DFT results

scandium sesquitelluride (Fddd), (001) slab, 12.2 Å film
functional: DFT-LDA
ionization potential: 5.20 eV

Fe₂Co₂Pd, (101) surface slab, about 11 Å thick (on the ordered crystal's own axes), with Mn for the outermost Co
functional: DFT-LDA
work function: 3.91 eV

Y₃Pt₈Cu (P1)
functional: HSE03
density of states within about 0.4 eV of the Fermi level: 0.464 states/eV per atom

Co₃Ni (Pmmn), (100) slab, 6.0 Å film
functional: HSE12s
theoretical band gap: 0.00 eV

Mg₃NiIn₃Ge₂ (P-62m)
functional: HSE
remark: doubtful: it includes the strain energy of another functional's geometry
energy of formation: -0.14 eV per atom

ordered NbWS₂.₅Te₁.₅ (P3m1), neutral tellurium antisite on the sulfur site (site 5 of 5), 36-atom cell
functional: HSE06+D3(BJ)
density of states within about 0.4 eV of the Fermi level: 0.361 states/eV per atom

Cs₃TlGa₂O₆ (C2/m)
functional: DFT-LDA
mean electron mass: 0.28 electron masses

MnCoPd₂Ni₈ (I4mm)
functional: r²SCAN
bulk modulus: 196 GPa